Calculated properties

| compound | space group | case | theory | remark | result |
|---|---|---|---|---|---|
| 4H-carborundum | - | vacancy–vacancy complex (VC–VC), 4H polytype, charge +2, on the C site with 4 Si at 1.89 Å and the C site with 4 Si at 1.88 to 1.90 Å | r²SCAN | such values missed their lab check | initial-state C 1s BE shift vs. the perfect crystal (avg. of 2 atoms, 2.6 Å from defect center) 1.08 eV; initial-state C 1s core-level binding-energy shift relative to the perfect crystal (single atom 2.7 Å from the defect center, lower value of the 2 inequivalent sites at that distance) 1.11 eV; C 1s BE shift vs. defect-free bulk in the initial-state approximation (single atom 2.7 Å from the defect centre, higher-valued of 2 environments at this distance) 1.19 eV; initial-state C 1s BE shift vs. the perfect crystal (avg. of 2 atoms, 3.4 Å from defect center) 0.98 eV; initial-state ΔEB(C 1s) w.r.t. perfect crystal (avg. of 3 atoms at r = 4.0 Å from defect center, lower-valued of 2 site types at this r) 0.99 eV; C 1s BE shift vs. defect-free bulk in the initial-state approximation (single atom 4.0 Å from the defect centre, higher-valued of 2 environments at this distance) 1.04 eV |
| cubic carbon (C) | Fd-3m | oxygen–aluminum complex (OC–AlC), charge -1 | r²SCAN | such values missed their lab check | initial-state C 1s BE shift vs. the perfect crystal (avg. of 2 atoms, 1.9 Å from defect center) 1.19 eV; C 1s EB(defective) − EB(pristine) in the initial-state picture for an atom 2.0 Å from the defect centre -3.52 eV; C 1s EB(defective) − EB(pristine) in the initial-state picture for an atom 2.1 Å from the defect centre -3.10 eV; initial-state C 1s BE shift vs. the perfect crystal (avg. of 2 atoms, 2.4 Å from defect center) -3.22 eV; initial-state C 1s BE shift vs. the perfect crystal (avg. of 2 atoms, 2.5 Å from defect center) -0.58 eV; initial-state C 1s BE shift vs. the perfect crystal (avg. of 2 atoms, 2.8 Å from defect center) -1.25 eV |